TlBiSe2O6 (P-3m1) was studied in HSE06, where its theoretical minimum vertical gap between the valence and conduction bands equals 3.05 eV. CrS (P63/mmc) was studied in r2SCAN, where its mass density equals 4.37 g/cm^3, its E_coh per atom equals 4.09 eV atom⁻¹ and its density of states at the Fermi energy equals 0.401 per eV per atom. Experimentally, CrS (P63/mmc) has a density of 4.85 g/cm³ (hexagonal). Experimentally, CrS (phase not stated) has a cohesive energy of 824 kJ/mol, or 4.27 eV per atom (heats of formation). Within PBE, EuRh2Be3 (P6/mmm) is found to have a theoretical Eg of 0.00 eV. Within r2SCAN, LiMn2Cr2O8 (Imm2) is found to have a V/N of 10.4 Å^3/atom.